Calculated properties

Task: estimate the r²SCAN+rVV10 result for the (010) surface of Li2Nb4O11 (C2/m) (ending in Li2Nb4O11 over Li2Nb4O11, from the bulk band edges).
Answer: E_vac − E_CBM 4.13 eV

Task: estimate the r²SCAN+U result for the (0001) surface of Sr2La2CoW2O12 (R-3m) (ending in Sr over 3 O, from the bulk band edges).
Answer: E_vac − E_CBM 1.89 eV

Task: estimate the DFT-r2SCAN result for the (310) surface plane of dysprosium oxysulfate (C2/c, #15) (O-terminated, with 4 O beneath, from the bulk band edges) (remark: 4f levels left out).
Answer: E_vac − E_CBM 1.35 eV

Task: estimate the DFT-r2SCAN result for the (001) surface plane of yttrium oxytungstate (P212121, #19) (O-terminated, with O beneath, from the bulk band edges).
Answer: E_vac − E_CBM 4.21 eV

Task: estimate the DFT-HSE06 result for the (001) surface of MnAl2Te4 (I-42m) (ending in half a plane of Mn over 2 Te, from the bulk band edges).
Answer: E_vac − E_CBM 4.24 eV

Q: What does r²SCAN+rVV10 give for the (110) surface plane of Cs2PdBi2 (Cmcm, #63) (Cs-terminated, with Bi and Cs beneath, from the bulk band edges)?
A: The E_vac − E_CBM is 1.80 eV.

Q: What does DFT-HSE06 give for the (001) surface plane of CuGaGeTe4 (I-4, #82) (Ga-terminated, with 2 Te beneath, from the bulk band edges)?
A: The E_vac − E_CBM is 4.29 eV.

Q: What does DFT-HSE06 give for the (100) surface plane of thorium diselenide (Pnma, #62) (Se-terminated, with Se beneath, from the bulk band edges)?
A: The E_vac − E_CBM is 5.27 eV.

Task: estimate the DFT-HSE06 result for the (20-1) surface plane of As5Te7I (Cm, #8) (Te-terminated, with Te and As beneath, from the bulk band edges).
Answer: E_vac − E_CBM 4.17 eV

Q: What does DFT-r2SCAN give for the (100) surface plane of MgZn2F6 (P42/mnm, #136) (terminated by 3 F, with MgZn2 beneath, from the bulk band edges)?
A: The E_vac − E_CBM is 4.17 eV.

Q: What does DFT-r2SCAN give for the (310) surface plane of NiCoCr4S8 (F-43m, #216) (terminated by half a layer of Cr2S4, with 2 S beneath, from the bulk band edges)?
A: The E_vac − E_CBM is 5.55 eV.

Q: What does DFT-HSE06 give for the (010) surface plane of ordered CdTe0.75S0.25 (Pmn21, #31) (Cd2Te2-terminated, with CdS beneath, from the bulk band edges)?
A: The E_vac − E_CBM is 4.29 eV.